Calculated properties

At the r²SCAN level, ordered Mg₀.₇₅Hg₀.₂₅Te (P4̄3m, No. 215) shows a ΔHf of -0.83 eV atom⁻¹.
At the r2SCAN+SOC level, Ta3Ru4Al (P4/mmm) (remark: doubtful: it includes the strain energy of another functional's geometry) shows a ΔHf of -0.55 eV atom⁻¹.
At the SG4 level, HfTiGe (P-62m) (remark: doubtful: it includes the strain energy of another functional's geometry) shows a ΔHf of -0.80 eV atom⁻¹.
At the AM05 level, SnPb₂ZnSe₂S₂ (P2₁/m, No. 11) (remark: doubtful: it includes the strain energy of another functional's geometry) shows a ΔHf of -0.48 eV atom⁻¹.
At the MACE-MPA-0 (machine-learned potential) level, CaSe₂O₅ (C2/c, No. 15) shows a ΔHf of -1.64 eV atom⁻¹.
At the SevenNet-l3i5 (machine-learned potential) level, GaAlFeTa₆ (P6̄, No. 174) shows a ΔHf of -0.20 eV atom⁻¹.
At the GGA-PBEsol level, ordered Sn₀.₄Ge₀.₆Se₀.₈Te₀.₂ (Cm, No. 8) shows a ΔHf of -0.28 eV atom⁻¹.
According to SevenNet-0 (machine-learned potential), SnPdBa (P2₁3, No. 198) has a ΔHf of -0.76 eV atom⁻¹.
According to vdW-DF-cx, Sr6AlInO2 (Fm-3m) has a ΔHf of -1.44 eV atom⁻¹.
At the r2SCAN+SOC level, WTi₂Hf₃ (Cmmm, No. 65) shows a ΔHf of 0.12 eV atom⁻¹.
According to PBEsol+D3(BJ), Al₇P₃As₄ (Cm, No. 8) (remark: doubtful: it includes the strain energy of another functional's geometry) has a ΔHf of -0.42 eV atom⁻¹.
According to r2SCAN+D3(BJ), AgCuCl₈ (C2, No. 5) has a ΔHf of -0.37 eV atom⁻¹.
According to GGA-PBEsol, Al3B4N7 (R3m) has a ΔHf of -1.07 eV atom⁻¹.
At the r2SCAN-L level, Rb4IBr3F4 (Amm2) (remark: doubtful: it includes the strain energy of another functional's geometry) shows a ΔHf of -1.95 eV atom⁻¹.
According to r2SCAN+D3(BJ)-ATM, Al₂SrGe₂O₈ (P3̄, No. 147) has a ΔHf of -2.69 eV atom⁻¹.
According to r²SCAN, Pd2Au8InSn (P-1) has a ΔHf of -0.14 eV atom⁻¹.
At the LDA level, Co₅Se₈ (F4̄3m, No. 216) (remark: doubtful: it includes the strain energy of another functional's geometry) shows a ΔHf of -0.36 eV atom⁻¹.
At the MACE-MPA-0 (machine-learned potential) level, hexagonal Laves phase Fe₂Hf shows a ΔHf of -0.33 eV atom⁻¹.
According to SevenNet-l3i5 (machine-learned potential), SrMgSn (Pnma) has a ΔHf of -0.57 eV atom⁻¹.
According to PET-MAD-S 1.6 (machine-learned potential), perovskite CuRbF₃ (I4/mcm, No. 140) has a ΔHf of -2.34 eV atom⁻¹.
According to WC, FeNaF₃ (Pnma, No. 62) (remark: doubtful: it includes the strain energy of another functional's geometry) has a ΔHf of -2.35 eV atom⁻¹.
According to HSE06, chalcopyrite SnZnSb₂ has a ΔHf of -0.12 eV atom⁻¹.
According to vdW-DF-cx, a free-standing 2D crystal of Ga₂InTe₃ (C2/m, No. 12) (1 layer) (remark: doubtful: it includes the strain energy of another functional's geometry) has a ΔHf of -0.23 eV atom⁻¹.
At the r2SCAN+D3(BJ) level, LaCaBaN₂ (P2/m, No. 10) shows a ΔHf of -1.11 eV atom⁻¹.